Calculated properties

crystal  symmetry  case  theory  remark  result
tetragonal NbPd6Zn  No. 123  -  HISS  -  density of states within about 0.4 eV of the Fermi level 0.212 states/eV per atom
Nb3C2  P4/mbm  -  r²SCAN  -  density of states within about 0.4 eV of the Fermi level 0.431 states/eV per atom; shear modulus (Hill average) 143.2 GPa; Young's modulus (Hill average) 364.5 GPa; elastic constant C11 471.0 GPa; elastic constant C12 190.6 GPa; elastic constant C13 159.9 GPa
orthorhombic RhPtAl2  No. 65  neutral Pt vacancy defect, simulation box of 32 atoms  GGA-PBEsol  -  density of states within about 0.4 eV of the Fermi level 0.318 states/eV per atom
Ti2ZrMoTe8  -  neutral Ti vacancy defect in a sheet, simulation box of 24 atoms  mBEEF  not the ground state  density of states within about 0.4 eV of the Fermi level 0.440 states/eV per atom; spin polarisation near the Fermi level 28.22 %; largest spin moment on one atom 1.666 μB
CaMg2Rh  Pnma  -  r²SCAN  -  density of states within about 0.4 eV of the Fermi level 0.481 states/eV per atom
hexagonal Zr3Nb2Sn3  No. 193  -  GGA-PBEsol  -  density of states within about 0.4 eV of the Fermi level 0.706 states/eV per atom
monoclinic NbWS3Te  No. 6  neutral W vacancy defect, simulation box of 36 atoms  rev-vdW-DF2  -  density of states within about 0.4 eV of the Fermi level 0.485 states/eV per atom
hexagonal IrAl3  No. 194  Ta atom occupying an Ir lattice site, Ta doping level: 12.5%  DFT-LDA  -  density of states within about 0.4 eV of the Fermi level 0.211 states/eV per atom
tetragonal ScPdAuAg  No. 119  neutral Au-on-Sc antisite, simulation box of 32 atoms  GGA-PBEsol  -  density of states within about 0.4 eV of the Fermi level 0.399 states/eV per atom
monoclinic TaSn3Te4S2Se2  No. 6  -  vdW-DF2  -  density of states within about 0.4 eV of the Fermi level 0.347 states/eV per atom
Ti6PdSn  Pm-3  neutral Sn vacancy, 32-atom cell  GGA-PBEsol  -  density of states within about 0.4 eV of the Fermi level 1.327 states/eV per atom
triclinic K3ZnF6  No. 2  O atom occupying a F lattice site (site 1 of 3), 1 in every 18 substituted  PBEsol+D3(BJ)+U  -  density of states within about 0.4 eV of the Fermi level 1.021 states/eV per atom